Calculated properties

Formula & Symmetry & Method & Remark & Result \\
\hline
Sr$_{8}$MgFe$_{4}$WO$_{20}$ & P4/n & r²SCAN+U & the magnetic order is undecided & highest magnetic moment on any atom 3.68 μB; μ$_{0M}$ 0.44 T; magnitude of the spin polarisation of the Fermi-level density of states 100 %; ferromagnetic stabilization energy relative to the lowest competing magnetic order 0.0 meV per magnetic atom \\
Nb$_{2}$W$_{7}$C$_{8}$O$_{2}$ & R3m & r2SCAN & the magnetic order is undecided & highest magnetic moment on any atom 0.31 μB; μ$_{0M}$ 0.00 T; magnitude of the spin polarisation of the Fermi-level density of states 1 %; ferromagnetic stabilization energy relative to the lowest competing magnetic order 0.0 meV per magnetic atom \\
KBa$_{23}$Co$_{7}$O$_{36}$(NO$_{4}$) & C2 & HSE06 & the magnetic order is undecided & highest magnetic moment on any atom 3.05 μB; μ$_{0M}$ 0.05 T; ferromagnetic stabilization energy relative to the lowest competing magnetic order 0.0 meV per magnetic atom \\
Cu16AuB15S32 & P-4 & r²SCANh & the magnetic order is undecided & highest magnetic moment on any atom 0.17 μB; μ$_{0M}$ 0.02 T \\
AgV$_{2}$O$_{6}$ & C2/c & r²SCAN+U & - & highest magnetic moment on any atom 0.46 μB; μ$_{0M}$ 0.00 T; ferromagnetic stabilization energy relative to the lowest competing magnetic order -4 meV per magnetic atom \\
Cs3GdLu2O6 & P63/mcm & r2SCAN & the magnetic order is undecided & highest magnetic moment on any atom 6.87 μB; μ$_{0M}$ 0.38 T; ferromagnetic stabilization energy relative to the lowest competing magnetic order 0.0 meV per magnetic atom \\
Fe$_{7}$Cu$_{6}$Si$_{3}$ & P4/mmm & r2SCAN & the magnetic order is undecided & highest magnetic moment on any atom 2.78 μB; μ$_{0M}$ 0.00 T; magnitude of the spin polarisation of the Fermi-level density of states 0.00 %; ferromagnetic stabilization energy relative to the lowest competing magnetic order -2 meV per magnetic atom \\
Mo31SiO47N & P1 & r²SCAN+U & - & highest magnetic moment on any atom 1.73 μB; μ$_{0M}$ 0.04 T; ferromagnetic stabilization energy relative to the lowest competing magnetic order -216 meV per magnetic atom \\
SrMo$_{2}$(PO$_{4}$)$_{3}$ & P-1 & r²SCAN+U & - & highest magnetic moment on any atom 1.77 μB; μ$_{0M}$ 0.00 T; ferromagnetic stabilization energy relative to the lowest competing magnetic order -5 meV per magnetic atom \\
Zr$_{15}$Co$_{13}$Bi$_{15}$ & I-4m2 & r2SCAN & - & highest magnetic moment on any atom 0.38 μB; μ$_{0M}$ 0.00 T; magnitude of the spin polarisation of the Fermi-level density of states 0.00 %; ferromagnetic stabilization energy relative to the lowest competing magnetic order -8 meV per magnetic atom \\
Li$_{2}$Ca$_{9}$BiNi$_{4}$Si$_{8}$O$_{32}$ & P1 & r2SCAN & the magnetic order is undecided & highest magnetic moment on any atom 1.67 μB; μ$_{0M}$ 0.12 T; ferromagnetic stabilization energy relative to the lowest competing magnetic order -0.5 meV per magnetic atom \\
Ca2Re2O7 & Cmc21 & r2SCAN & - & highest magnetic moment on any atom 0.84 μB; μ$_{0M}$ 0.00 T; ferromagnetic stabilization energy relative to the lowest competing magnetic order -98 meV per magnetic atom \\